First-principles data

cubic K2SnBr6 in Fm-3m by r2SCAN meta-GGA → calculated electronic band gap 1.59 eV
trigonal Mg4SeTe3 in P3m1, (0001) biaxial strain, ε = +0.5% by HSE06@PBE → calculated electronic band gap 2.71 eV
monoclinic AsNbP in Cm, under an applied pressure of 4 GPa by GGA-PBEsol → calculated electronic band gap 0.00 eV
orthorhombic GeO4Ti in Cmmm by HSE06 hybrid DFT → calculated electronic band gap 2.89 eV
trigonal MoS6W2 in P3m1, (0001) biaxial strain, ε = +1.5% by r²SCAN+D3(BJ) → calculated electronic band gap 0.59 eV
Sr2TiZrSe6 in P4/mmm by GGA-PBE → calculated electronic band gap 0.00 eV
trigonal Al5N6Y in P-3m1, under an applied pressure of 4 GPa by PBE0@PBE → calculated electronic band gap 2.06 eV
orthorhombic La3NbO7 in Cmmm by HSE06@PBE → calculated electronic band gap 4.72 eV [expt.: La3NbO7 (phase not stated): band gap = 3.9 eV (powder)]
trigonal Al2N3Sc in P3m1 by MS2 → calculated electronic band gap 3.06 eV
rhombohedral GaInO6Sn2 in R3 by revPBE+D3(BJ) → calculated electronic band gap 0.87 eV
tetragonal Cu2GaInSe4 in I-4, (001) biaxial strain, ε = -1.2% by PBE0 → calculated electronic band gap 1.67 eV
trigonal CGeSiSn in P3m1 by r2SCAN meta-GGA → calculated electronic band gap 0.00 eV
trigonal GaN2Y in P3m1, under an applied pressure of 3 GPa by HSE06 hybrid DFT → calculated electronic band gap 1.88 eV
monoclinic HfSe2SnTe2 in C2, uniaxial strain ε = -0.75% along [100] by r2SCAN meta-GGA → calculated electronic band gap 0.65 eV
scheelite-type INaO4 by PBE0@PBE → calculated electronic band gap 4.68 eV
rhombohedral Ge3Si2 in R-3m, (0001) biaxial strain, ε = -2.4% by GFN1-xTB (tight binding) (remark: doubtful: the gap is so narrow that the bands may be crossed or inverted) → calculated electronic band gap 0.04 eV [expt.: Si0.4Ge0.6 (alloy, amorphous): optical gap = 1.41 eV (film, hydrogenated alloy)]